DFT results

3C-SiC (F-43m), Zr on C's site, neutral, Zr relaxed off the site, like an interstitial beside a vacancy, 1e20 defects/cm³, 300 K, relaxation-time approximation / PBEsol (partly with r²SCAN force constants) + T-matrix and Boltzmann transport (remark: the same calculation in r2SCAN missed its lab check; may not be converged in the phonon mesh; from a small supercell, whose images affect the defect strongly) / phonon frequency (below which 50% of the heat is carried): 1.8 THz / phonon mean free path (below which 50% of the heat is carried): 1500 nm
rock-salt MgO, interstitial Al atom, charge state +3, free-carrier scattering neglected, defect concentration 1 × 10²⁰ cm⁻³, T = 300 K, RTA / r²SCAN + T-matrix and Boltzmann transport (remark: this method missed its lab check on dopants that give free carriers; the defect's scattering is probably a little low) / phonon frequency (below which 50% of the heat is carried): 5.9 THz / phonon mean free path (below which 50% of the heat is carried): 23 nm
wurtzite GaN, B replacing Ga, BTE-RTA at 300 K, neutral defect density of 1e20 cm^-3 / HSE06 (partly with r²SCAN force constants) + T-matrix and Boltzmann transport (remark: the same calculation in r2SCAN missed its lab check; from a small supercell, whose images affect the defect strongly) / phonon frequency (below which 50% of the heat is carried): 2.4 THz / phonon mean free path (below which 50% of the heat is carried): 710 nm
cubic AsIn (#216), Be replacing In, charge state -1, free-carrier scattering neglected, defect concentration 1 × 10²⁰ cm⁻³, T = 300 K, RTA / r²SCAN + T-matrix and Boltzmann transport (remark: this method missed its lab check on dopants that give free carriers; the defect's scattering is probably a little low; the host's gap nearly or wholly closes in this functional) / phonon frequency (below which 50% of the heat is carried): 0.97 THz / phonon mean free path (below which 50% of the heat is carried): 400 nm
alpha-Al2O3, In replacing Al, BTE-RTA at 300 K, neutral defect density of 1e20 cm^-3 / PBEsol (partly with r²SCAN force constants) + T-matrix and Boltzmann transport (remark: the same calculation in r2SCAN missed its lab check) / phonon frequency (below which 50% of the heat is carried): 5.0 THz / phonon mean free path (below which 50% of the heat is carried): 36 nm
w-AlN, interstitial Ni atom, charge state +2, 2 unpaired electrons, free-carrier scattering neglected, defect concentration 1 × 10²⁰ cm⁻³, T = 300 K, RTA / r²SCAN + T-matrix and Boltzmann transport (remark: this method missed its lab check on dopants that give free carriers; the defect's scattering is probably a little low; leaves out scattering by the defect's spin or reorientation) / phonon frequency (below which 50% of the heat is carried): 3.3 THz / phonon mean free path (below which 50% of the heat is carried): 560 nm
β-Ga2O3 (C2/m), Cu on Ga's site, octahedral Ga site, neutral, 2 unpaired electrons, 1e20 defects/cm³, 300 K, relaxation-time approximation / PBEsol (partly with r²SCAN force constants) + T-matrix and Boltzmann transport (remark: the same calculation in r2SCAN missed its lab check; leaves out scattering by the defect's spin or reorientation) / phonon frequency (below which 50% of the heat is carried): 2.2 THz / phonon mean free path (below which 50% of the heat is carried): 74 nm
rutile O2Sn (#136), Fe replacing Sn, charge state +1, 3 unpaired electrons, free-carrier scattering neglected, defect concentration 1 × 10²⁰ cm⁻³, T = 300 K, RTA / r²SCAN + T-matrix and Boltzmann transport (remark: this method missed its lab check on dopants that give free carriers; the defect's scattering is probably a little low; leaves out scattering by the defect's spin or reorientation; the change in the bonds probably reaches beyond the atoms calculated) / phonon frequency (below which 50% of the heat is carried): 2.6 THz / phonon mean free path (below which 50% of the heat is carried): 88 nm
diamond cubic Si, substitutional Li impurity, charge state -1, 2 unpaired electrons, free-carrier scattering neglected, defect concentration 1 × 10²⁰ cm⁻³, T = 300 K, RTA / HSE06 (partly with r²SCAN force constants) + T-matrix and Boltzmann transport (remark: the same calculation in r2SCAN missed its lab check on dopants that give free carriers; leaves out scattering by the defect's spin or reorientation; rough, as its electronic state depends on the k-points; rough, as an atom is too loosely held to be harmonic) / phonon frequency (below which 50% of the heat is carried): 4.1 THz / phonon mean free path (below which 50% of the heat is carried): 31 nm
diamond (C), interstitial H atom, neutral charge state, 1 unpaired electron, defect concentration 1 × 10²⁰ cm⁻³, T = 300 K, RTA / PBEsol (partly with r²SCAN force constants) + T-matrix and Boltzmann transport (remark: the same calculation in r2SCAN missed its lab check; leaves out scattering by the defect's spin or reorientation; from a small supercell, whose images affect the defect strongly) / phonon frequency (below which 50% of the heat is carried): 8.2 THz / phonon mean free path (below which 50% of the heat is carried): 920 nm
zinc-blende BP (F-43m), interstitial Si, charge +2, no free-carrier scattering, 1e20 defects/cm³, 300 K, relaxation-time approximation / PBEsol (partly with r²SCAN force constants) + T-matrix and Boltzmann transport (remark: the same calculation in r2SCAN missed its lab check on dopants that give free carriers; from a small supercell, whose images affect the defect strongly; the force constants are rough) / phonon frequency (below which 50% of the heat is carried): 3.1 THz / phonon mean free path (below which 50% of the heat is carried): 1200 nm
GaInO4Zn (#160), Zr replacing Zn, ordered structure, +2 charge state, defect concentration 1×10²⁰ cm⁻³, 300 K, RTA, electron-phonon scattering neglected / r²SCAN + T-matrix and Boltzmann transport (remark: this method missed its lab check on dopants that give free carriers; the defect's scattering is probably a little low; the real, disordered material conducts heat much less well) / phonon frequency (below which 50% of the heat is carried): 1.6 THz / phonon mean free path (below which 50% of the heat is carried): 230 nm
c-AsB, interstitial N atom, charge state -1, free-carrier scattering neglected, defect concentration 1 × 10²⁰ cm⁻³, T = 300 K, RTA / r²SCAN + T-matrix and Boltzmann transport (remark: this method missed its lab check on dopants that give free carriers; rough, as an atom is too loosely held to be harmonic) / phonon frequency (below which 50% of the heat is carried): 3.7 THz / phonon mean free path (below which 50% of the heat is carried): 280 nm
zinc-blende AlAs, interstitial H atom, charge state +1, free-carrier scattering neglected, defect concentration 1 × 10²⁰ cm⁻³, T = 300 K, RTA / r²SCAN + T-matrix and Boltzmann transport (remark: this method missed its lab check on dopants that give free carriers; the defect's scattering is probably a little low; rough, as an atom is too loosely held to be harmonic) / phonon frequency (below which 50% of the heat is carried): 2.6 THz / phonon mean free path (below which 50% of the heat is carried): 120 nm
zinc-blende AsGa (#216), Se replacing As, charge state +1, free-carrier scattering neglected, defect concentration 1 × 10²⁰ cm⁻³, T = 300 K, RTA / PBEsol (partly with r²SCAN force constants) + T-matrix and Boltzmann transport (remark: the same calculation in r2SCAN missed its lab check on dopants that give free carriers; the defect's scattering is probably a little low) / phonon frequency (below which 50% of the heat is carried): 1.5 THz / phonon mean free path (below which 50% of the heat is carried): 230 nm
monoclinic HfO2 (#14), Ti replacing Hf, BTE-RTA at 300 K, neutral defect density of 1e20 cm^-3 / PBEsol (partly with r²SCAN force constants) + T-matrix and Boltzmann transport (remark: the same calculation in r2SCAN missed its lab check; the host's anharmonic force constants fit less well than usual) / phonon frequency (below which 50% of the heat is carried): 2.2 THz / phonon mean free path (below which 50% of the heat is carried): 42 nm